* 4H-SiC, antisite C on the Si sublattice paired with Sc substituting for Si, 4H polytype, charge 0, spin 1/2, on the hexagonal site of Si and the quasi-cubic site of Si, about Cs symmetry, nucleus: Si with 4 C at 1.84 to 1.88 Å, 1.86 Å from the atom with the most spin, mean of 2 alike: hybrid DFT (HSE06) (remark: the isotropic part lacks core polarization) Fermi-contact hyperfine coupling a for silicon-29 29.2 MHz, silicon-29 dipolar hyperfine coupling constant (A∥ − A_iso)/2 0.69 MHz